compound  system  theory  remark  initial-state energy relative to the isolated neutral dangling bond and gas-phase H₂ [eV]  TS energy referenced to the separated reactants, neutral dangling bond and gas-phase H₂ [eV]  EFS − E(DB⁰) − E(H₂, gas) [eV]  ΔE_rxn (separated reactants → separated products) [eV]
N dangling bond (backed by two Si) near the interface of Si3N4 on GaN(1-100)  3.1 Å into the amorphous Si3N4 from interface 1, total charge 0, reaction: N• + H2 → N-H + H  hybrid DFT (HSE06)  one path at one site in one model; not checked against measurements  0.86  1.15  0.22  0.09